Simulation summary

Within DFT-r2SCAN, an O atom (neighbours Zn at 1.97 Å (which has 3 O), Zn at 2.04 Å (4 O), In at 2.20 Å (6 O), In at 2.25 Å (6 O); 3.54 Å from the defect) at an O vacancy holding one H (charge 0; as H on metal; the missing O was bonded to 1 In, 1 Ga and 1 Zn; nearest metals In at 1.8 Å, Zn at 2.0 Å, Ga at 2.3 Å, In at 3.7 Å and Zn at 4.1 Å) in low-density amorphous structure of InGaZnO4 at 4.75 grams per cubic centimetre (remark: a learned potential made the glass; this form is never the stable one in HSE06) is found to have a l = 0 component of the spin population in the atom's PAW augmentation sphere of 0.002 electrons and a p component of the local spin magnetization in the PAW sphere of 0.022 electrons.